Simulation summary

formula	space group	method	remark	result
CoIr₂Al₂	I4/mmm, no. 139	v2-sregTM	-	DOS near EF (about ±0.2 eV) 0.677 states/eV per atom; near-EF spin polarization -23.34 %; largest atomic spin magnetic moment 1.922 μ_B
VRu₅ZrN₇	R3m, no. 160	r2SCAN+rVV10	doubtful: it includes the strain energy of another functional's geometry	E_f -0.06 eV per atom